harmonic transition-state theory on RPBE//rev-vdW-DF2 run on decomposition of surface-bound CF into carbon and F adatoms on Ir(100) finished: log₁₀ of the forward rate constant k_f (s⁻¹) at 200 °C = -0.9, log₁₀ of the forward rate constant k_f (s⁻¹) at 300 °C = 1.6, log₁₀ of the forward rate constant k_f (s⁻¹) at 400 °C = 3.3, log10 of the reverse rate constant in s⁻¹ at 300 °C, per site at unit coverages = 2.2
harmonic transition-state theory on r²SCAN+rVV10//rev-vdW-DF2 run on elementary step SiI2CH3* → CH3* + SiI2* on Ti5Si3(0001) with mixed Si/Ti termination (remark: the same calculation in rev-vdW-DF2 missed its lab check on barriers; run without spin, with rev-vdW-DF2's change with spin added; the program warned about an electronic state) finished: log₁₀ of the forward rate constant k_f (s⁻¹) at 200 °C = -4.7, log₁₀ of the forward rate constant k_f (s⁻¹) at 300 °C = -1.5, log₁₀ of the forward rate constant k_f (s⁻¹) at 400 °C = 0.7, log10 of the reverse rate constant in s⁻¹ at 300 °C, per site at unit coverages = -6.3
harmonic transition-state theory on optB88-vdW//rev-vdW-DF2 run on Al(CH3)3(a) + RhCl(CO)2(a) → Al(CH3)3Cl(a) + Rh(CO)2(a) on a Rh(100) surface (remark: the same calculation in rev-vdW-DF2 missed its lab check on barriers; DFT didn't follow the whole path) finished: lg(k_f/s⁻¹) at 200 °C, site-normalised, unit coverages = 7.3, lg(k_f/s⁻¹) at 300 °C, site-normalised, unit coverages = 8.8, lg(k_f/s⁻¹) at 400 °C, site-normalised, unit coverages = 9.8, log10 of the reverse rate constant in s⁻¹ at 300 °C, per site at unit coverages = 13.1
harmonic transition-state theory on r²SCAN+rVV10//rev-vdW-DF2 run on reaction Ru(acac)2(CO)2* + O* → Ru(acac)2(CO)* + CO2* on Ru(0001) precovered with 5.0 O per nm², 1.59 nm² cell, acac: acetylacetonate (remark: the same calculation in rev-vdW-DF2 missed its lab check on clean surfaces' barriers; the barrier may be too low, as DFT didn't follow the whole path; DFT didn't follow the whole path; may be too fast, as any rise to the separated fragments isn't counted) finished: lg(k_f/s⁻¹) at 200 °C, site-normalised, unit coverages = -5.4, lg(k_f/s⁻¹) at 300 °C, site-normalised, unit coverages = -2.2, lg(k_f/s⁻¹) at 400 °C, site-normalised, unit coverages = 0.1
harmonic transition-state theory on RPBE//rev-vdW-DF2 run on surface reaction CH2CH* → C2H2* + H* on aluminum-terminated D023-ZrAl3(110) finished: log₁₀ of the forward rate constant k_f (s⁻¹) at 200 °C = 2.3, log₁₀ of the forward rate constant k_f (s⁻¹) at 300 °C = 4.1, log₁₀ of the forward rate constant k_f (s⁻¹) at 400 °C = 5.4, log10 of the reverse rate constant in s⁻¹ at 300 °C, per site at unit coverages = 4.4
harmonic transition-state theory on rev-vdW-DF2 run on elementary step CH3NHCH2CH2N(CH3)CH3* + * → CH3N(CH3)CH2CH2NCH3* + H* on NiAl(100) with Al termination (remark: this method missed its lab check on barriers) finished: log₁₀ of the forward rate constant k_f (s⁻¹) at 200 °C = 8.3, log₁₀ of the forward rate constant k_f (s⁻¹) at 300 °C = 9.2, log₁₀ of the forward rate constant k_f (s⁻¹) at 400 °C = 9.9, log10 of the reverse rate constant in s⁻¹ at 300 °C, per site at unit coverages = 1.3, log10 of the reaction probability per gas-surface collision at 300 °C = 0.0
harmonic transition-state theory on RPBE//rev-vdW-DF2 run on splitting of surface-bound SiH2I2 into surface-bound SiHI2 and one hydrogen adatom on the silicon/titanium-terminated (131) face of C54 TiSi2 (a-axis shortest, c-axis longest) (remark: an adsorbate has partly split; it probably has a faster way to split) finished: log₁₀ of the forward rate constant k_f (s⁻¹) at 200 °C = 10.0, log₁₀ of the forward rate constant k_f (s⁻¹) at 300 °C = 10.6, log₁₀ of the forward rate constant k_f (s⁻¹) at 400 °C = 11.0
harmonic transition-state theory on optB88-vdW//rev-vdW-DF2 run on the reaction RuHCl3* → RuCl3* + H* on Al/Ru-terminated RuAl(110) (remark: the same calculation in rev-vdW-DF2 missed its lab check on barriers) finished: log₁₀ of the forward rate constant k_f (s⁻¹) at 200 °C = 8.6, log₁₀ of the forward rate constant k_f (s⁻¹) at 300 °C = 9.4, log₁₀ of the forward rate constant k_f (s⁻¹) at 400 °C = 9.9, log10 of the reverse rate constant in s⁻¹ at 300 °C, per site at unit coverages = 10.9
harmonic transition-state theory on RPBE//rev-vdW-DF2 run on surface reaction NH2* + O* ⟶ NH* + OH* over a ZrSi2(021) slab with Si termination, in the c < a < b axis setting finished: lg(k_f/s⁻¹) at 200 °C, site-normalised, unit coverages = 4.1, lg(k_f/s⁻¹) at 300 °C, site-normalised, unit coverages = 5.6, lg(k_f/s⁻¹) at 400 °C, site-normalised, unit coverages = 6.7, log10 of the reverse rate constant in s⁻¹ at 300 °C, per site at unit coverages = 10.0
harmonic transition-state theory on r²SCAN+rVV10//rev-vdW-DF2 run on reaction Hf(N(CH3)2)3* → Hf(N(CH3)2)2* + N(CH3)2* on Si-terminated HfSi(210) (axes b < c < a) (remark: the same calculation in rev-vdW-DF2 missed its lab check on barriers; the saddle has no imaginary mode on a rigid slab) finished: log₁₀ of the forward rate constant k_f (s⁻¹) at 200 °C = -2.6, log₁₀ of the forward rate constant k_f (s⁻¹) at 300 °C = 0.3, log₁₀ of the forward rate constant k_f (s⁻¹) at 400 °C = 2.4, log10 of the reverse rate constant in s⁻¹ at 300 °C, per site at unit coverages = 7.5
harmonic transition-state theory on optB88-vdW//rev-vdW-DF2 run on HCOOH(ads) → HCOO(ads) + H(ads) on Mo(110) at a CO precoverage of 10.7 nm⁻², in-plane cell area 1.12 nm² (remark: the same calculation in rev-vdW-DF2 missed its lab check on clean surfaces' barriers) finished: log₁₀ of the forward rate constant k_f (s⁻¹) at 200 °C = 6.4, log₁₀ of the forward rate constant k_f (s⁻¹) at 300 °C = 7.6, log₁₀ of the forward rate constant k_f (s⁻¹) at 400 °C = 8.5, log10 of the reverse rate constant in s⁻¹ at 300 °C, per site at unit coverages = -0.9
harmonic transition-state theory on rev-vdW-DF2 run on splitting of surface-bound SiH3CH3 into adsorbed SiH2CH3 and one hydrogen adatom on the silicon-terminated (110) face of Mo3Si precovered with 17.7 fluorine atoms per square nanometer, in-plane cell area 1.35 nm² (remark: this method missed its lab check on clean surfaces' barriers; the surface itself rearranges; the layer rearranges into a higher form than its reference, and a lower one may exist) finished: log₁₀ of the forward rate constant k_f (s⁻¹) at 200 °C = -17.8, log₁₀ of the forward rate constant k_f (s⁻¹) at 300 °C = -12.8, log₁₀ of the forward rate constant k_f (s⁻¹) at 400 °C = -9.2, log10 of the reactive sticking probability at 300 °C, assuming no blocking by the layer = -25.6
harmonic transition-state theory on r²SCAN+rVV10//rev-vdW-DF2 run on decomposition of adsorbed NbCl5 to adsorbed NbCl4 and adsorbed Cl on silicon-terminated NbSi2(10-12) with 13.7 preadsorbed silicon atoms per square nanometer, in-plane cell area 1.53 nm² (remark: the same calculation in rev-vdW-DF2 missed its lab check on clean surfaces' barriers; a ligand has nearly left the adsorbed molecule; the layer has a lower arrangement that the search missed; the surface itself rearranges; may be too fast, as any rise to the separated fragments isn't counted) finished: log₁₀ of the forward rate constant k_f (s⁻¹) at 200 °C = 9.8, log₁₀ of the forward rate constant k_f (s⁻¹) at 300 °C = 10.3, log₁₀ of the forward rate constant k_f (s⁻¹) at 400 °C = 10.6
harmonic transition-state theory on optB88-vdW//rev-vdW-DF2 run on reaction CoH(PF3)4* → CoH(PF3)3* + PF3* on Co/Si-terminated CoSi(100) precovered with 2.6 PF3 per nm², in-plane cell area 1.56 nm² (remark: the same calculation in rev-vdW-DF2 missed its lab check on clean surfaces' barriers; an earlier saddle may be higher; may be too fast, as any rise to the separated fragments isn't counted) finished: log₁₀ of the forward rate constant k_f (s⁻¹) at 200 °C = 12.8, log₁₀ of the forward rate constant k_f (s⁻¹) at 300 °C = 12.8, log₁₀ of the forward rate constant k_f (s⁻¹) at 400 °C = 12.8
harmonic transition-state theory on r²SCAN+rVV10//rev-vdW-DF2 run on CO* -> C* + O* on Al-terminated Ni2Al3(10-11) (remark: the same calculation in rev-vdW-DF2 missed its lab check on barriers) finished: log₁₀ of the forward rate constant k_f (s⁻¹) at 200 °C = 6.4, log₁₀ of the forward rate constant k_f (s⁻¹) at 300 °C = 7.5, log₁₀ of the forward rate constant k_f (s⁻¹) at 400 °C = 8.3, log10 of the reverse rate constant in s⁻¹ at 300 °C, per site at unit coverages = -15.5, log10 of the reaction probability per gas-surface collision at 300 °C = 0.0
harmonic transition-state theory on optB88-vdW//rev-vdW-DF2 run on the reaction RhCl(CO)2* → RhCl(CO)* + CO* on Al/Rh-terminated RhAl(110) precovered with 5.9 Cl per nm², 1.01 nm² cell (remark: the same calculation in rev-vdW-DF2 missed its lab check on clean surfaces' barriers; an adsorbed state may be short-lived; may be too fast, as any rise to the separated fragments isn't counted) finished: log₁₀ of the forward rate constant k_f (s⁻¹) at 200 °C = 4.5, log₁₀ of the forward rate constant k_f (s⁻¹) at 300 °C = 5.8, log₁₀ of the forward rate constant k_f (s⁻¹) at 400 °C = 6.7
harmonic transition-state theory on rev-vdW-DF2 run on reaction AlH3(N(CH3)3)* → AlH3* + N(CH3)3* on Al/Sc-terminated Al3Sc(111) precovered with 2.5 acac per nm², 2.03 nm² cell, acac: acetylacetonate (remark: this method missed its lab check on clean surfaces' barriers; it may split as it lands; the barrier may be too high, as the path starts above the reactants' lowest state; may be too fast, as any rise to the separated fragments isn't counted) finished: log₁₀ of the forward rate constant k_f (s⁻¹) at 200 °C = -1.0, log₁₀ of the forward rate constant k_f (s⁻¹) at 300 °C = 1.5, log₁₀ of the forward rate constant k_f (s⁻¹) at 400 °C = 3.2
harmonic transition-state theory on RPBE//rev-vdW-DF2 run on reaction Cu(Cp)* → Cu* + (Cp)* on Al/Cu-terminated η2-CuAl(001) (axes b < c < a) finished: log₁₀ of the forward rate constant k_f (s⁻¹) at 200 °C = 5.5, log₁₀ of the forward rate constant k_f (s⁻¹) at 300 °C = 6.6, log₁₀ of the forward rate constant k_f (s⁻¹) at 400 °C = 7.4, log10 of the reverse rate constant in s⁻¹ at 300 °C, per site at unit coverages = 9.1
harmonic transition-state theory on optB88-vdW//rev-vdW-DF2 run on the reaction Cu(hfac)(vtms)* + H* → Cu(vtms)* + Hhfac* on Cu(111), Hhfac: hexafluoroacetylacetone (enol), hfac: hexafluoroacetylacetonate, vtms: vinyltrimethylsilane, SiC5H12 (remark: the same calculation in rev-vdW-DF2 missed its lab check on barriers; the saddle is only one stage's, and another may be higher; DFT didn't follow the whole path) finished: lg(k_f/s⁻¹) at 200 °C, site-normalised, unit coverages = 4.1, lg(k_f/s⁻¹) at 300 °C, site-normalised, unit coverages = 5.7, lg(k_f/s⁻¹) at 400 °C, site-normalised, unit coverages = 6.9, log10 of the reverse rate constant in s⁻¹ at 300 °C, per site at unit coverages = 10.3
harmonic transition-state theory on optB88-vdW//rev-vdW-DF2 run on the reaction NiO(tmeda)* → NiO* + tmeda* on Ni(111), tmeda: tetramethylethylenediamine (remark: the same calculation in rev-vdW-DF2 missed its lab check on barriers; the saddle has no imaginary mode on a rigid slab; DFT didn't follow the whole path) finished: log₁₀ of the forward rate constant k_f (s⁻¹) at 200 °C = -2.5, log₁₀ of the forward rate constant k_f (s⁻¹) at 300 °C = 0.3, log₁₀ of the forward rate constant k_f (s⁻¹) at 400 °C = 2.3, log10 of the reverse rate constant in s⁻¹ at 300 °C, per site at unit coverages = 10.1
harmonic transition-state theory on rev-vdW-DF2 run on the reaction AlH(EtCp)* → Al(EtCp)* + H* on Al/Co-terminated CoAl(110) (remark: this method missed its lab check on barriers; an adsorbate's ring lies on the surface, and has nearly left its metal) finished: log₁₀ of the forward rate constant k_f (s⁻¹) at 200 °C = 12.9, log₁₀ of the forward rate constant k_f (s⁻¹) at 300 °C = 12.9, log₁₀ of the forward rate constant k_f (s⁻¹) at 400 °C = 13.0
harmonic transition-state theory on rev-vdW-DF2 run on reaction HF* → F* + H* on Si-terminated MnP-type RhSi(011) (axes b < a < c) precovered with 10.1 F per nm², in-plane cell area 1.58 nm² (remark: this method missed its lab check on clean surfaces' barriers; the surface itself rearranges; the layer rearranges into a lower form than its reference; the layer has a lower arrangement that the search missed; counts from the reactant's rearranged layer; the top may be too high, as its layer is in a higher form than the reactant's; may include a further rebuilding of the surface) finished: log₁₀ of the forward rate constant k_f (s⁻¹) at 200 °C = 8.5, log₁₀ of the forward rate constant k_f (s⁻¹) at 300 °C = 9.2, log₁₀ of the forward rate constant k_f (s⁻¹) at 400 °C = 9.7
harmonic transition-state theory on RPBE//rev-vdW-DF2 run on cleavage of CH3NH2* into CH2NH2* and H* on the Al/Cu-terminated (101) surface of θ-phase CuAl2 finished: log₁₀ of the forward rate constant k_f (s⁻¹) at 200 °C = -5.9, log₁₀ of the forward rate constant k_f (s⁻¹) at 300 °C = -2.8, log₁₀ of the forward rate constant k_f (s⁻¹) at 400 °C = -0.6, log10 of the reverse rate constant in s⁻¹ at 300 °C, per site at unit coverages = 1.9, log10 of the reaction probability per gas-surface collision at 300 °C = -14.9
harmonic transition-state theory on optB88-vdW//rev-vdW-DF2 run on reaction Si2Cl6* → 2 SiCl3* on Ni/Si-terminated NiSi(111) precovered with 1.9 Me-amd per nm², 1.54 nm² cell, Me-amd: N,N'-dimethylacetamidinate (remark: the same calculation in rev-vdW-DF2 missed its lab check on clean surfaces' barriers; the search may have missed a lower arrangement of the layer; only an estimate, as no saddle converged; may be too fast, as any rise to the separated fragments isn't counted) finished: log₁₀ of the forward rate constant k_f (s⁻¹) at 200 °C = 5.2, log₁₀ of the forward rate constant k_f (s⁻¹) at 300 °C = 6.5, log₁₀ of the forward rate constant k_f (s⁻¹) at 400 °C = 7.3, log10 of the reactive sticking probability at 300 °C, assuming no blocking by the layer = -2.9
harmonic transition-state theory on rev-vdW-DF2 run on SiH2I2* → SiH2I* + I* on the Ni-terminated (100) surface of δ-Ni2Si (b < a < c setting) with 2.9 CH2CHCH2/nm² preadsorbed, in-plane cell area 1.05 nm² (remark: this method missed its lab check on clean surfaces' barriers; the layer rearranges into a higher form than its reference, and a lower one may exist; it may split as it lands; the barrier may be too high, as the path starts above the reactants' lowest state; the saddle has no imaginary mode on a rigid slab; the barrier may be too low, as DFT didn't follow the whole path) finished: log₁₀ of the forward rate constant k_f (s⁻¹) at 200 °C = 2.5, log₁₀ of the forward rate constant k_f (s⁻¹) at 300 °C = 4.2, log₁₀ of the forward rate constant k_f (s⁻¹) at 400 °C = 5.4
harmonic transition-state theory on r²SCAN+rVV10//rev-vdW-DF2 run on MoI_ads → Mo_ads + I_ads on Mo5Si3(110), Si-terminated (remark: the same calculation in rev-vdW-DF2 missed its lab check on barriers) finished: log₁₀ of the forward rate constant k_f (s⁻¹) at 200 °C = -2.3, log₁₀ of the forward rate constant k_f (s⁻¹) at 300 °C = 0.3, log₁₀ of the forward rate constant k_f (s⁻¹) at 400 °C = 2.2, log10 of the reverse rate constant in s⁻¹ at 300 °C, per site at unit coverages = 6.1
harmonic transition-state theory on RPBE//rev-vdW-DF2 run on breakup of surface-bound CH3C(O)CHCCH2 into an adsorbed CH3C(O)CHCCH fragment and one hydrogen adatom on the scandium/silicon-terminated (010) face of ScSi (c the shortest axis, b the longest) finished: log₁₀ of the forward rate constant k_f (s⁻¹) at 200 °C = 2.5, log₁₀ of the forward rate constant k_f (s⁻¹) at 300 °C = 4.3, log₁₀ of the forward rate constant k_f (s⁻¹) at 400 °C = 5.6, log10 of the reverse rate constant in s⁻¹ at 300 °C, per site at unit coverages = 4.8, log10 of the reaction probability per gas-surface collision at 300 °C = 0.0
harmonic transition-state theory on r²SCAN+rVV10//rev-vdW-DF2 run on H loss from SiH3CH3* to form SiH2CH3* and H* on the Si-terminated (112) facet of tetragonal-phase WSi2 already carrying 14.5 Si adatoms per nm², in-plane cell area 1.24 nm² (remark: the same calculation in rev-vdW-DF2 missed its lab check on clean surfaces' barriers; the surface itself rearranges; the layer rearranges into a lower form than its reference; an adsorbed state may be short-lived; the search may have missed a lower arrangement of the layer) finished: log₁₀ of the forward rate constant k_f (s⁻¹) at 200 °C = 7.3, log₁₀ of the forward rate constant k_f (s⁻¹) at 300 °C = 8.0, log₁₀ of the forward rate constant k_f (s⁻¹) at 400 °C = 8.5
harmonic transition-state theory on r²SCAN+rVV10//rev-vdW-DF2 run on reaction Ta(CH3)3Cl2* → Ta(CH3)2Cl2* + CH3* on Al-terminated Al3Ta(110) precovered with 5.0 C2H5 per nm², in-plane cell area 1.4 nm² (remark: the same calculation in rev-vdW-DF2 missed its lab check on clean surfaces' barriers; the barrier may be too high, as the path starts above the reactants' lowest state; a lower path may have been missed; may be too fast, as any rise to the separated fragments isn't counted; DFT didn't follow the whole path) finished: log₁₀ of the forward rate constant k_f (s⁻¹) at 200 °C = -4.1, log₁₀ of the forward rate constant k_f (s⁻¹) at 300 °C = -1.4, log₁₀ of the forward rate constant k_f (s⁻¹) at 400 °C = 0.6, log10 of the reactive sticking probability at 300 °C, assuming no blocking by the layer = -14.8
harmonic transition-state theory on optB88-vdW//rev-vdW-DF2 run on the reaction CH3C(C)(CH2)NH2* → CH3C(CH2)NH2* + C* on Pt(111) (remark: the same calculation in rev-vdW-DF2 missed its lab check on barriers) finished: log₁₀ of the forward rate constant k_f (s⁻¹) at 200 °C = 8.6, log₁₀ of the forward rate constant k_f (s⁻¹) at 300 °C = 9.6, log₁₀ of the forward rate constant k_f (s⁻¹) at 400 °C = 10.3, log10 of the reverse rate constant in s⁻¹ at 300 °C, per site at unit coverages = 5.2
harmonic transition-state theory on optB88-vdW//rev-vdW-DF2 run on the reaction RuCl4* → RuCl3* + Cl* on Ru/Si-terminated CsCl-type RuSi(110) precovered with 4.1 N(CH3)2 per nm², 0.97 nm² cell (remark: the same calculation in rev-vdW-DF2 missed its lab check on clean surfaces' barriers; the surface itself rearranges; the layer rearranges into a higher form than its reference, and a lower one may exist; an adsorbed state may be short-lived; the saddle has no imaginary mode on a rigid slab; may be too fast, as any rise to the separated fragments isn't counted) finished: log₁₀ of the forward rate constant k_f (s⁻¹) at 200 °C = 7.5, log₁₀ of the forward rate constant k_f (s⁻¹) at 300 °C = 8.5, log₁₀ of the forward rate constant k_f (s⁻¹) at 400 °C = 9.2
harmonic transition-state theory on RPBE//rev-vdW-DF2 run on elementary step CHCHCHCHCCH* → CHCHCH* + CHCCH* on HfN(100) with mixed Hf/N termination finished: log₁₀ of the forward rate constant k_f (s⁻¹) at 200 °C = 0.3, log₁₀ of the forward rate constant k_f (s⁻¹) at 300 °C = 2.7, log₁₀ of the forward rate constant k_f (s⁻¹) at 400 °C = 4.3, log10 of the reverse rate constant in s⁻¹ at 300 °C, per site at unit coverages = 3.6